Calculated properties

| formula | method | remark | result |
|---|---|---|---|
| a single Ir adatom on Cu(110) under 1.5% of biaxial tension | transition-state theory on r2SCAN+rVV10 | not checked against measurements; the adatom is metastable, as it's lower once it enters or rearranges the surface | hopping rate per path in the easiest direction at 25 °C 1800 s⁻¹; hopping rate per path in the easiest direction at 100 °C 120000 s⁻¹; hopping rate per path in the easiest direction at 250 °C 1.4e+07 s⁻¹; hopping rate per path in the easiest direction at 400 °C 2e+08 s⁻¹ |
| one W adatom on the Ru(0001) surface biaxially compressed by 1.5% | transition-state theory on r2SCAN+rVV10 | not checked against measurements | hopping rate per path in the easiest direction at 25 °C 24 s⁻¹; hopping rate per path in the easiest direction at 100 °C 3900 s⁻¹; hopping rate per path in the easiest direction at 250 °C 1.3e+06 s⁻¹; hopping rate per path in the easiest direction at 400 °C 3.2e+07 s⁻¹ |
| lone Pt adatom on Pt(111) strained biaxially by −3% | transition-state theory on RPBE with r2SCAN+rVV10's prefactor | not checked against measurements | hopping rate per path in the easiest direction at 25 °C 1.1e+08 s⁻¹; hopping rate per path in the easiest direction at 100 °C 7.7e+08 s⁻¹; hopping rate per path in the easiest direction at 250 °C 7.4e+09 s⁻¹; hopping rate per path in the easiest direction at 400 °C 2.6e+10 s⁻¹ |
| single tungsten adatom on tungsten (110) with zinc on a quarter of the top-layer lattice sites | transition-state theory on r2SCAN+rVV10 | not checked against measurements; the added element's arrangement is assumed | hopping rate per path in the easiest direction at 25 °C 1.2e-19 s⁻¹; hopping rate per path in the easiest direction at 100 °C 2.3e-13 s⁻¹; hopping rate per path in the easiest direction at 250 °C 3.4e-06 s⁻¹; hopping rate per path in the easiest direction at 400 °C 0.032 s⁻¹ |
| a single Ti adatom on Ti(0001) under 1.5% of biaxial compression | transition-state theory on PBEsol | not checked against measurements; only a scale, as the barrier is under 3 kT | hopping rate per path in the easiest direction at 100 °C 3.8e+10 s⁻¹; hopping rate per path in the easiest direction at 250 °C 9.1e+10 s⁻¹; hopping rate per path in the easiest direction at 400 °C 1.5e+11 s⁻¹ |
| a single Ni adatom on two layers of pseudomorphic Ni on Co(0001) | transition-state theory on r2SCAN+rVV10 with RPBE's prefactor | not checked against measurements; the added element's arrangement is assumed | hopping rate per path in the easiest direction at 25 °C 3.8e+10 s⁻¹; hopping rate per path in the easiest direction at 100 °C 8.6e+10 s⁻¹ |
| Mo monomer on Ta(110) with a quarter of the first-layer atoms replaced by Ir | transition-state theory on r2SCAN+rVV10 | not checked against measurements; the added element's arrangement is assumed | hopping rate per path in the easiest direction at 25 °C 3.6e-14 s⁻¹; hopping rate per path in the easiest direction at 100 °C 6.9e-09 s⁻¹; hopping rate per path in the easiest direction at 250 °C 0.0073 s⁻¹; hopping rate per path in the easiest direction at 400 °C 16 s⁻¹ |
| single Cu adatom on uncoated InAs(110) | transition-state theory on PBEsol with r2SCAN+rVV10's prefactor | the same calculation in r2SCAN+rVV10 missed its lab check on barriers; the adatom is metastable, as it's lower once it enters or rearranges the surface; the prefactor is assumed, and may be tenfold off | hopping rate per path in the easiest direction at 25 °C 6e+07 s⁻¹; hopping rate per path in the easiest direction at 100 °C 4.8e+08 s⁻¹; hopping rate per path in the easiest direction at 250 °C 5e+09 s⁻¹; hopping rate per path in the easiest direction at 400 °C 1.9e+10 s⁻¹ |
| single rhodium adatom on rhodium (111) with antimony on a quarter of the top-layer lattice sites | transition-state theory on r2SCAN+rVV10 with PBEsol's prefactor | not checked against measurements; the slab's magnetism may be an artefact; the added element's arrangement is assumed; only a scale, as the barrier is under 3 kT | hopping rate per path in the easiest direction at 400 °C 1.4e+11 s⁻¹ |
| a single Ru adatom on monolayer 1T-SnS2 | transition-state theory on rev-vdW-DF2 with r2SCAN+rVV10's prefactor | the same calculation in r2SCAN+rVV10 missed its lab check on barriers; assumes that the spin changes freely along the path; functionals disagree on its spin | hopping rate per path in the easiest direction at 25 °C 1.2e-30 s⁻¹; hopping rate per path in the easiest direction at 100 °C 4.8e-22 s⁻¹; hopping rate per path in the easiest direction at 250 °C 3.1e-12 s⁻¹; hopping rate per path in the easiest direction at 400 °C 8.8e-07 s⁻¹ |
| one adsorbed In atom on an Mo(110) substrate | transition-state theory on PBEsol with r2SCAN+rVV10's prefactor | the same calculation in r2SCAN+rVV10 missed its lab check on barriers | hopping rate per path in the easiest direction at 25 °C 6.6e+07 s⁻¹; hopping rate per path in the easiest direction at 100 °C 5.2e+08 s⁻¹; hopping rate per path in the easiest direction at 250 °C 5.4e+09 s⁻¹; hopping rate per path in the easiest direction at 400 °C 2e+10 s⁻¹ |
| one adsorbed Ru atom on an Ir(110) substrate | transition-state theory on RPBE with PBEsol's prefactor | the same calculation in r2SCAN+rVV10 missed its lab check on barriers; functionals disagree on its spin | hopping rate per path in the easiest direction at 25 °C 0.41 s⁻¹; hopping rate per path in the easiest direction at 100 °C 130 s⁻¹; hopping rate per path in the easiest direction at 250 °C 92000 s⁻¹; hopping rate per path in the easiest direction at 400 °C 3.5e+06 s⁻¹ |
| one adsorbed Si atom on an Al(111) substrate | transition-state theory on PBEsol with r2SCAN+rVV10's prefactor | the same calculation in r2SCAN+rVV10 missed its lab check on barriers; only a scale, as the barrier is under 3 kT | hopping rate per path in the easiest direction at 25 °C 1.5e+12 s⁻¹; hopping rate per path in the easiest direction at 100 °C 1.8e+12 s⁻¹; hopping rate per path in the easiest direction at 250 °C 2.4e+12 s⁻¹; hopping rate per path in the easiest direction at 400 °C 2.8e+12 s⁻¹ |
| Re adatom on Re(0001) | transition-state theory on r2SCAN+rVV10 | this method missed its lab check on barriers | hopping rate per path in the easiest direction at 25 °C 19000 s⁻¹; hopping rate per path in the easiest direction at 100 °C 810000 s⁻¹; hopping rate per path in the easiest direction at 250 °C 5.8e+07 s⁻¹; hopping rate per path in the easiest direction at 400 °C 6.2e+08 s⁻¹ |
| lone Mn adatom on H/Si(111) with every first-layer Si atom bearing one H | transition-state theory on HSE06//r2SCAN+rVV10 with r2SCAN+rVV10's prefactor | the same calculation in r2SCAN+rVV10 missed its lab check on barriers; the adatom is metastable, as it's lower once it enters or rearranges the surface; the program warned about an electronic state; only a scale, as the barrier is under 3 kT | hopping rate per path in the easiest direction at 25 °C 7.6e+11 s⁻¹; hopping rate per path in the easiest direction at 100 °C 1.1e+12 s⁻¹; hopping rate per path in the easiest direction at 250 °C 1.6e+12 s⁻¹; hopping rate per path in the easiest direction at 400 °C 2e+12 s⁻¹ |
| single Ta adatom on uncoated TiN(100) | transition-state theory on rev-vdW-DF2 with r2SCAN+rVV10's prefactor | the same calculation in r2SCAN+rVV10 missed its lab check on barriers; the program warned about an electronic state | hopping rate per path in the easiest direction at 25 °C 3.1e+06 s⁻¹; hopping rate per path in the easiest direction at 100 °C 4.3e+07 s⁻¹; hopping rate per path in the easiest direction at 250 °C 8.6e+08 s⁻¹; hopping rate per path in the easiest direction at 400 °C 4.6e+09 s⁻¹ |